Calculated properties

Calculations on Li2MgBi2 (space group P-3m1) with r²SCAN+rVV10, for the best-conducting or the mean polarisation yield an E$_{pl}$ of the lowest plasmon mode (best-conducting or average polarization) of 10.78 eV.
With r²SCAN, for the best-conducting or the mean polarisation, we obtain for NbFeB (space group P-62m) an E$_{pl}$ of the lowest plasmon mode (best-conducting or average polarization) of 22.76 eV.
With r²SCAN, for the best-conducting or the mean polarisation, we obtain for TiPd8 (space group I4/mmm) an E$_{pl}$ of the lowest plasmon mode (best-conducting or average polarization) of 8.43 eV.
Calculations on CrB-type niobium monoboride with r²SCAN, for the best-conducting or the mean polarisation yield an E$_{pl}$ of the lowest plasmon mode (best-conducting or average polarization) of 22.05 eV.
Calculations on B2 ScAu with r²SCAN, for the best-conducting or the mean polarisation (remark: above a zero of ε1 at 2.22 eV that is too damped to count) yield an E$_{pl}$ of the lowest plasmon mode (best-conducting or average polarization) of 11.99 eV.
Calculations on Li$_3$F$_2$ (space group P$\bar{3}$m1) (wavelength: 633, thickness: 10) with PBE, for the best-conducting or the mean polarisation yield an E$_{pl}$ of the lowest plasmon mode (best-conducting or average polarization) of 3.19 eV and an interband onset energy (interband ε₂ = 1, best-conducting or average polarisation) of 10.01 eV.
With PBE, for the best-conducting or the mean polarisation, we obtain for PdAuAl$_4$ (space group P4/mmm) (wavelength: 633, thickness: 10) an E$_{pl}$ of the lowest plasmon mode (best-conducting or average polarization) of 2.27 eV.
With r²SCAN+rVV10, for the best-conducting or the mean polarisation, we obtain for RaZnSbP (space group P4/nmm) an E$_{pl}$ of the lowest plasmon mode (best-conducting or average polarization) of 11.56 eV.
With r²SCAN+rVV10, for the best-conducting or the mean polarisation, we obtain for ThSbTe (space group P4/nmm) an E$_{pl}$ of the lowest plasmon mode (best-conducting or average polarization) of 16.07 eV.
With r²SCAN, for the best-conducting or the mean polarisation, we obtain for LiMg2In2 (space group I4/mmm) an E$_{pl}$ of the lowest plasmon mode (best-conducting or average polarization) of 11.41 eV.
With r²SCAN+rVV10, for the best-conducting or the mean polarisation, we obtain for BaTl$_4$Pb$_4$ (space group I4/mmm) an E$_{pl}$ of the lowest plasmon mode (best-conducting or average polarization) of 10.64 eV.
With PBE, for the best-conducting or the mean polarisation, we obtain for Y$_3$H$_4$O$_2$ (space group I4/mmm) (wavelength: 633, thickness: 10) an E$_{pl}$ of the lowest plasmon mode (best-conducting or average polarization) of 1.75 eV and an interband onset energy (interband ε₂ = 1, best-conducting or average polarisation) of 0.38 eV.